Calculated properties

titanium tantalum nitride (TiTaN3) (C2/m, no. 12), (20-1) facet by r2SCAN+rVV10 => ionization energy 7.15 eV
Cu14MgO16 (P-1) by r2SCAN+U+rVV10 => density 6.22 g/cm³, energy above competing phases 73 meV/atom, states at Fermi level 0.17 per eV per atom
Ti6Co8Be15 intermetallic (Fm-3m, no. 225), (311) facet by DFT-r2SCAN => surface energy 2.59 J/m2
lanthanum bismuth gallium oxide (LaBiGa2O6) (Cmc2_1, no. 36), (110) facet by DFT-r2SCAN => ionization energy 6.29 eV